At the hybrid DFT (HSE06) level, sulfur at the oxygen position in baddeleyite-type hafnia (on the O site with 3 Hf neighbours at a mean 2.08 Å, net spin 1 μB at charge +1 and 0 μB at charge 0) (remark: it has rearranged away from the named sites; one charge is never the lowest (negative U); such values missed their lab check) shows a relaxation energy (charge +1, from the geometry of charge 0) of 1.05 eV, a Huang Rhys factor (charge +1, from the geometry of charge 0) of 29, an effective phonon energy (charge +1, along the +1/0 configuration coordinate) of 29 meV, a relaxation energy (charge 0, from the geometry of charge +1) of 1.44 eV, a Huang Rhys factor (charge 0, from the geometry of charge +1) of 38 and an effective phonon energy (charge 0, along the +1/0 configuration coordinate) of 34 meV.